1. gaseous MnCp(CO)(N2)⁻, doublet, anion of: carbonyl(cyclopentadienyl)(dinitrogen)manganese: ωB97X-D3(BJ) Hirshfeld atomic charge of Mn -0.01 e, Hirshfeld charge of the cyclopentadienyl ligand -0.35 e, Hirshfeld fragment charge of CO -0.35 e, Hirshfeld charge of the dinitrogen ligand -0.30 e, integrated spin density on the Mn atom (Hirshfeld partitioning) 1.52, Hirshfeld spin population on the Cp ligand 0.06